First-principles data

DFT (r2SCAN) gives Al substituting for Cu at the (211) twin boundary in θ-CuAl2 (1.36 solute atoms per nm²) (remark: may include another fault beside the boundary) a shortest Al-Cu distance of 2.37 Å, a shortest Al-Al distance of 2.66 Å, a Bader charge of the Al solute of 0.89 e and an expansion normal to the boundary, relative to the clean one of 0.03 Å.
DFT (r2SCAN) predicts that the Al-decorated Σ13 [001](510) symmetrical tilt boundary in fcc copper (replacing Cu, 3.07 solute atoms per nm²) has a shortest Al-Cu distance of 2.60 Å, a Bader charge of the Al solute of 1.31 e and an expansion normal to the boundary, relative to the clean one of 0.03 Å.